Calculations on isopropanol adsorbed on bare W(110) (1.13 nm² cell) with rev-vdW-DF2//r2SCAN+rVV10 (remark: this method missed its lab check on desorption) yield a molecular adsorption energy (negative if bound) of -1.04 eV.